Task: estimate the DFT (PBEsol) result for Ag2Al2SeS3 (C2) (-3% biaxial strain in the (001) plane).
Answer: m$_{e}$* 0.19 m_0

Q: What does optB88-vdW give for CsCl-type CsI?
A: The m$_{e}$* is 0.28 m_0.
In experiments on CsI (Pm-3m), the electron mass is 0.96 m_e (CsCl type, polaron mass).